DFT results

Ti<sub>2</sub>MnPt (P4/mmm) by r²SCAN -> intensity reflection coefficient at 450 nm 57 %, intensity reflection coefficient at 550 nm 55 %, intensity reflection coefficient at 633 nm 54 %, intensity reflection coefficient at 650 nm 54 %
CsAuTl (P2<sub>1</sub>/c) by r²SCAN -> minimum Au–Tl interatomic distance 2.83 Å, minimum Cs–Au interatomic distance 3.65 Å